First-principles data

A two-dimensional structure of PtSe2 [R-3m] (layer count 5) was studied in r²SCAN+rVV10, where its electron affinity equals 4.78 eV.
Sr3Au4Al2 [C2/m] was studied in r²SCAN+rVV10 (remark: doubtful: it includes the strain energy of another functional's geometry), where its formation energy equals -0.70 eV per atom.
Within PBEsol, Y substituting for Zr in Pb2ZrTiO6 [Cm] (1 in 4) is found to have a theoretical widest gap near the Fermi level of 2.754 eV and a theoretical gap between filled and empty levels of 0.000 eV.
A neutral Te-on-S antisite (site 2 of 2) in In6TeS2Se3 [Cm] (36-atom cell, from the pure elements) was studied in PET-OMAD-S+D3(BJ) (machine-learned potential), where its formation energy equals 0.87 eV.
A substitutional tantalum impurity at the vanadium site (Ta_V) in Mg3VO4 [Cmmm] (sublattice concentration 1/4) was studied in HSE06, where its lattice constant a equals 6.059 Å, its lattice constant b equals 8.536 Å, its lattice constant c equals 2.964 Å, its mean distance from the doped site to its 6 nearest neighbours equals 2.214 Å and its change in volume per atom equals 1.375 %.
Within r2SCAN, Sc2AgGa [P4/mmm] is found to have a density of states within about 0.4 eV of the Fermi level of 0.668 states/eV per atom.
Within AM05, a substitutional sulfur impurity at the arsenic site (S_As) (site 1 of 4) in Ga2Al2B3As7 [I-4m2] (with 7.14% sulfur) (remark: doubtful: the moment doesn't fit the electron count, so bands are partly filled on this k-mesh) is found to have a theoretical widest gap near the Fermi level of 0.283 eV and a theoretical gap between filled and empty levels of 0.000 eV.
ScRhNiSi3 [C2/m] was studied in SCAN+rVV10, where its density of states within about 0.4 eV of the Fermi level equals 0.351 states/eV per atom.
A substitutional iron impurity at the indium site (Fe_In) (site 3 of 4) in In4NP2As [P1] (sublattice concentration 1/16) was studied in AM05 (remark: doubtful: it includes the strain energy of another functional's geometry), where its substitution energy equals 1.83 eV.
The (110) surface of AuSn5P4 [I4/mmm] (11.1 Å film) was studied in HISS, where its density of states within about 0.2 eV of the Fermi level equals 0.321 states/eV per atom.
The (110) surface of MnFe3Ni [I4mm] (7.9 Å film) was studied in SOGGA, where its net magnetic moment equals 1.88 μB per atom.
Within OFR2, MoRu4Al3 [P4/mmm] is found to have a density of states within about 0.4 eV of the Fermi level of 0.431 states/eV per atom.
NiPSe3 [R-3] was studied in OFR2 (remark: not the ground state), where its net magnetic moment equals 0.40 μB per atom.
V substituting for Ti in TiTaAlC [P-6m2] (1 in 8) was studied in HISS, where its density of states within about 0.4 eV of the Fermi level equals 0.252 states/eV per atom.
tetragonal CsTcO4(001) surface (slab thickness = 13.9 Å) was studied in HSE06, where its ionization potential equals 8.49 eV.
Ta5Cu(110) surface [C2/m] (slab thickness = 6.4 Å) was studied in HSE12s, where its work function equals 4.05 eV.